Calculated properties

Q: What does r²SCAN give for ZnGaAlSiAs4(110) (I-4)?
A: The γ_surf is 0.79 J/m^2.

Q: What does r²SCAN give for a (131)-oriented surface of zirconium cadmium oxide (Zr3CdO) (Cmcm)?
A: The γ_surf is 1.70 J/m^2.